Calculated properties

At the HSE06 + SOC level, Se5Zr (Cmcm) shows an equilibrium electron-hole pair density of the undoped crystal at room temperature of 2.4e+17 cm⁻³, an equilibrium electron-hole pair density of the undoped crystal at 600 K of 4.4e+18 cm⁻³ and an equilibrium electron-hole pair density of the undoped crystal at 900 K of 1.5e+19 cm⁻³. At the r2SCAN + SOC level, ordered Cd0.2Zn0.8Se (R3m) shows an equilibrium electron-hole pair density of the undoped crystal at 900 K of 7e+15 cm⁻³. At the HSE06 + SOC level, CaGaGe (P63/mmc) shows an equilibrium electron-hole pair density of the undoped crystal at room temperature of 7.8e+20 cm⁻³, an equilibrium electron-hole pair density of the undoped crystal at 600 K of 8.2e+20 cm⁻³ and an equilibrium electron-hole pair density of the undoped crystal at 900 K of 8.7e+20 cm⁻³. According to HSE06 + SOC, Ba4Bi2O (I4mm) has an equilibrium electron-hole pair density of the undoped crystal at room temperature of 2.7e+14 cm⁻³, an equilibrium electron-hole pair density of the undoped crystal at 600 K of 1e+17 cm⁻³ and an equilibrium electron-hole pair density of the undoped crystal at 900 K of 1.1e+18 cm⁻³. At the r2SCAN + SOC level, BiGaSe3 (Ama2) (remark: The undoped crystal's own electrons and holes change the coefficient by 10 μV/K or more up to 10¹⁸ per cm³ at 900 K, and the second set's often at heavier doping and lower temperature too. Those values hang on the gap, and on giving electrons and holes the same relaxation time. r2SCAN usually makes a gap too narrow. HSE06 gives these bands a gap of 1.48 eV) shows an equilibrium electron-hole pair density of the undoped crystal at 600 K of 6.1e+14 cm⁻³ and an equilibrium electron-hole pair density of the undoped crystal at 900 K of 8.4e+16 cm⁻³. At the HSE06 + SOC level, NTe3Y3 (P2_1/c) shows an equilibrium electron-hole pair density of the undoped crystal at 900 K of 4e+15 cm⁻³. At the HSE06 + SOC level, InSe2Y (R-3m) shows an equilibrium electron-hole pair density of the undoped crystal at 900 K of 7.2e+16 cm⁻³. At the HSE06 + SOC level, BiSiTe3 (R-3) shows an equilibrium electron-hole pair density of the undoped crystal at room temperature of 1.2e+15 cm⁻³, an equilibrium electron-hole pair density of the undoped crystal at 600 K of 2.4e+17 cm⁻³ and an equilibrium electron-hole pair density of the undoped crystal at 900 K of 2.2e+18 cm⁻³.